hybrid DFT (HSE06) gives a P dopant on an O site in α-aluminum(III) oxide (total spin moment of 0 μB in the +3 charge state and 1 μB in the +2 charge state, with a metastable structure in the +2 charge state) (remark: it has rearranged away from the named sites; one charge is never the lowest (negative U)) a charge-state transition level (2+/3+) referenced to the VBM of 4.64 eV and a charge-state transition level (2+/3+) under the CBM of 3.47 eV.
HISS gives a Si vacancy defect in alpha-quartz silicon(IV) oxide [P3₂21] (total spin moment of 1 μB in the -3 charge state and 0 μB in the -4 charge state, with a metastable structure in the -3 charge state) (remark: an unsure charge correction; this method missed its lab check) a charge-state transition level (4−/3−) referenced to the VBM of 5.89 eV and a charge-state transition level (4−/3−) under the CBM of 3.08 eV.
r2SCAN with HSE06 band edges predicts that interstitial Ru in rutile germanium(IV) oxide [P4₂/mnm] (remark: a lower state may be missing; less sure for a partly filled d or f shell; an unsure finite-size correction; the host's gap may be too narrow) has a charge-state transition level (3+/4+) referenced to the VBM of 0.73 eV, a charge-state transition level (3+/4+) under the CBM of 3.03 eV, a charge-state transition level (2+/3+) referenced to the VBM of 1.30 eV and a charge-state transition level (2+/3+) under the CBM of 2.46 eV.
r2SCAN+rVV10 gives copper atom replacing gallium in a free-standing GaS monolayer (remark: such values missed their lab check) a charge-state transition level (+/2+) referenced to the VBM of -0.95 eV, a charge-state transition level (+/2+) under the CBM of 3.76 eV, a vacuum-aligned ε(+2/+1) of -7.44 eV, a charge-state transition level (0/+) referenced to the VBM of -0.32 eV, a charge-state transition level (0/+) under the CBM of 3.12 eV and a vacuum-aligned ε(+1/0) of -6.81 eV.
HSEsol gives the Hf self-interstitial in m-hafnium(IV) oxide (ground-state configuration in each charge state) (remark: not checked against measurements) a charge-state transition level (2+/3+) referenced to the VBM of 3.85 eV, a pressure coefficient of ε(+3/+2) − EV of -13 meV/GPa and a ∂(E_CBM − ε(+3/+2))/∂P of 24 meV/GPa.
HSE06 + a hydrogenic model with r2SCAN's band mass gives an Al dopant on a Zn site in IGZO (ZnInGaO₄) [R3m] (remark: the host's gap may be too narrow; this method missed its lab check) a charge-state transition level (0/+) referenced to the VBM of 3.01 eV and a charge-state transition level (0/+) under the CBM of 0.03 eV.
r2SCAN with HSE06 band edges gives a substitutional K dopant in diamond cubic elemental silicon [Fd-3m] a charge-state transition level (0/+) referenced to the VBM of 0.57 eV and a charge-state transition level (0/+) under the CBM of 0.57 eV. In experiments on Si (Fd-3m), the defect level below the conduction band is 0.26 eV (for K, donor).
hybrid DFT (HSE06) gives Na on Hf's site in HfZrO4 [P21] (an ordered alloy) (remark: the host's gap may be too narrow) a charge-state transition level (−/0) referenced to the VBM of 1.09 eV, a charge-state transition level (−/0) under the CBM of 4.66 eV, a charge-state transition level (3−/−) referenced to the VBM of 1.54 eV and a charge-state transition level (3−/−) under the CBM of 4.21 eV.
hybrid DFT (HSE06) predicts that a B dopant on an O site in YAG (yttrium aluminium garnet) (remark: an unsure finite-size correction; the host's gap may be too narrow) has a charge-state transition level (3+/5+) referenced to the VBM of 2.92 eV and a charge-state transition level (3+/5+) under the CBM of 3.38 eV.
r2SCAN+rVV10+SOC gives Hf_Mo in free-standing monolayer 2H-MoTe₂ (remark: such values missed their lab check) a charge-state transition level (2−/−) referenced to the VBM of 1.02 eV, a charge-state transition level (2−/−) under the CBM of 0.02 eV and a vacuum-aligned ε(-1/-2) of -3.93 eV.
DD-r2SCAN gives C on O's site in β-Ga2O3 [C2/m] (on the O site with 3 Ga neighbours at a mean 1.87 Å, net spin 1 μB at charge +1 and 0 μB at charge 0) (remark: one charge is never the lowest (negative U)) a charge-state transition level (0/+) referenced to the VBM of 2.69 eV and a charge-state transition level (0/+) under the CBM of 2.85 eV.
DD-RSH-CAM gives a Ru dopant on a Hf site in zircon-type hafnium(IV) silicate (remark: less sure for a partly filled d or f shell) a charge-state transition level (2−/−) referenced to the VBM of 5.55 eV, a charge-state transition level (2−/−) under the CBM of 3.32 eV, a charge-state transition level (4−/2−) referenced to the VBM of 8.00 eV and a charge-state transition level (4−/2−) under the CBM of 0.86 eV.
r2SCAN with HSE06 band edges predicts that C on O's site in Dy2O3 [Ia-3] (remark: the host's gap may be too narrow; 4f levels left out) has a charge-state transition level (0/2+) referenced to the VBM of 2.97 eV, a charge-state transition level (0/2+) under the CBM of 2.48 eV, a charge-state transition level (−/0) referenced to the VBM of 3.43 eV, a charge-state transition level (−/0) under the CBM of 2.02 eV, a charge-state transition level (2−/−) referenced to the VBM of 4.18 eV and a charge-state transition level (2−/−) under the CBM of 1.27 eV.
hybrid DFT (HSE06) gives a Mg dopant on a Mo site in 2H-molybdenum(IV) selenide [P6₃/mmc] a charge-state transition level (−/0) referenced to the VBM of 0.26 eV, a charge-state transition level (−/0) under the CBM of 1.15 eV, a charge-state transition level (2−/−) referenced to the VBM of 1.02 eV and a charge-state transition level (2−/−) under the CBM of 0.39 eV.
hybrid DFT (HSE06) predicts that interstitial F in cassiterite (tin(IV) oxide) (remark: a lower state may be missing; the guest may have taken a host atom's site; the host's gap may be too narrow; this method missed its lab check) has a charge-state transition level (−/+) referenced to the VBM of 2.07 eV and a charge-state transition level (−/+) under the CBM of 0.79 eV.
dielectric-dependent range-separated hybrid r2SCAN predicts that Ta on W's site beside O on Se's site in free-standing monolayer 2H-WSe2 (remark: such values missed their lab check) has a charge-state transition level (−/0) referenced to the VBM of 0.89 eV, a charge-state transition level (−/0) under the CBM of 1.69 eV and a vacuum-aligned ε(0/-1) of -4.88 eV.